Co5Cu3 (space group Pmm2)
functional: PBEsol
ρ: 9.368 g cm⁻³
mean nearest-neighbor separation: 2.429 angstrom
unit-cell parameter a: 2.444 angstrom
lattice constant b: 8.085 angstrom
unit-cell parameter c: 4.354 angstrom
⟨d⟩ from the Cu site to its 12 NNs: 2.487 angstrom

Zn2GePbAs4 (space group I-42m, No. 121)
functional: r²SCAN
ρ: 6.020 g cm⁻³
mean nearest-neighbor separation: 2.486 angstrom
unit-cell parameter a: 5.843 angstrom
unit-cell parameter c: 11.48 angstrom
⟨d⟩ from the Pb site to its 4 NNs: 2.728 angstrom

C20H10N4Se2 (space group P-1, No. 2)
functional: rVV10
ρ: 1.950 g cm⁻³
mean nearest-neighbor separation: 1.219 angstrom
unit-cell parameter a: 3.595 angstrom
lattice constant b: 7.915 angstrom
unit-cell parameter c: 14.36 angstrom
mean first-shell distance at the Se site: 1.852 angstrom

TaW2 (space group Fd-3m, No. 227)
functional: r²SCAN
ρ: 17.52 g cm⁻³
mean nearest-neighbor separation: 2.791 angstrom
unit-cell parameter a: 7.465 angstrom
⟨d⟩ from the W site to its 6 NNs: 2.639 angstrom

La2Fe2CSi2 (space group C2/m, No. 12)
functional: r²SCAN
ρ: 6.114 g cm⁻³
mean nearest-neighbor separation: 2.195 angstrom
unit-cell parameter a: 10.95 angstrom
lattice constant b: 3.998 angstrom
unit-cell parameter c: 7.106 angstrom
β (conventional cell): 126.9 deg

TaCr4Al3 (space group P4/mmm, No. 123)
functional: r²SCAN
ρ: 6.797 g cm⁻³
mean nearest-neighbor separation: 2.642 angstrom
unit-cell parameter a: 3.086 angstrom
unit-cell parameter c: 12.06 angstrom
⟨d⟩ from the Cr site to its 14 NNs: 2.828 angstrom

AlGaS3 (space group Pmm2, No. 25)
functional: HSE06
ρ: 2.885 g cm⁻³
mean nearest-neighbor separation: 2.233 angstrom
unit-cell parameter a: 3.679 angstrom
lattice constant b: 11.18 angstrom
unit-cell parameter c: 5.397 angstrom
mean first-shell distance at the S site: 2.280 angstrom

Mn2CoIn (space group F-43m, No. 216), -1.2% biaxial strain in the (001) plane
functional: PBEsol
remark: doubtful
ρ: 8.932 g cm⁻³
mean nearest-neighbor separation: 2.578 angstrom
shortest Co nearest-neighbour distance: 2.578 angstrom
first-shell Co bond distance (max.): 2.578 angstrom
ε⊥ (normal to the (001) plane): 1.843 %

Hf2TiMo3C2 (space group P3m1, No. 156)
functional: PBEsol
ρ: 10.19 g cm⁻³
mean nearest-neighbor separation: 2.335 angstrom
unit-cell parameter a: 3.038 angstrom
unit-cell parameter c: 14.61 angstrom
⟨d⟩ from the Mo site to its 3 NNs: 2.106 angstrom

Pb2LaTaO6 (space group C2/m)
functional: HSE06
ρ: 8.847 g cm⁻³
mean nearest-neighbor separation: 2.119 angstrom
unit-cell parameter a: 10.04 angstrom
lattice constant b: 5.886 angstrom
unit-cell parameter c: 6.301 angstrom
β (conventional cell): 123.2 deg

RhNiZnGa (space group F-43m, No. 216), +3.6% biaxial strain in the (110) plane
functional: r²SCAN
ρ: 9.421 g cm⁻³
mean nearest-neighbor separation: 2.498 angstrom
shortest Zn nearest-neighbour distance: 2.505 angstrom
first-shell Zn bond distance (max.): 2.640 angstrom
ε⊥ (normal to the (110) plane): -3.597 %

C6H10BrNPbS2 (space group P-1, No. 2)
functional: HSE06+D3
ρ: 2.872 g cm⁻³
mean nearest-neighbor separation: 1.336 angstrom
unit-cell parameter a: 4.486 angstrom
lattice constant b: 11.04 angstrom
unit-cell parameter c: 11.39 angstrom
⟨d⟩ from the Br site to its 2 NNs: 2.981 angstrom

Al2B3N3P2 (space group R3m, No. 160)
functional: r2SCAN+rVV10
ρ: 3.102 g cm⁻³
mean nearest-neighbor separation: 1.751 angstrom
unit-cell parameter a: 2.826 angstrom
unit-cell parameter c: 44.21 angstrom
mean first-shell distance at the Al site: 1.849 angstrom

ordered Ba0.5Sr0.5AuSH (space group P4mm, No. 99)
functional: r²SCAN
ρ: 7.277 g cm⁻³
mean nearest-neighbor separation: 2.613 angstrom
unit-cell parameter a: 4.168 angstrom
unit-cell parameter c: 8.998 angstrom
⟨d⟩ from the H site to its 8 NNs: 2.755 angstrom

Mn4VFeTi2N2 (space group I4/mmm, No. 139)
functional: PBEsol
ρ: 6.973 g cm⁻³
mean nearest-neighbor separation: 2.034 angstrom
unit-cell parameter a: 5.316 angstrom
unit-cell parameter c: 7.588 angstrom
⟨d⟩ from the Ti site to its 8 NNs: 2.664 angstrom

Re3Co (space group P6_3/mmc, No. 194)
functional: r²SCAN
ρ: 18.98 g cm⁻³
mean nearest-neighbor separation: 2.659 angstrom
unit-cell parameter a: 5.375 angstrom
unit-cell parameter c: 4.319 angstrom
⟨d⟩ from the Re site to its 12 NNs: 2.673 angstrom